Calculated properties

compound  space group  theory  states at the Fermi level [per eV per atom]
Ti3Nb2Pd  P4/mmm  r²SCAN  1.03
HfPd8Sn2  C2/m  r²SCAN  0.45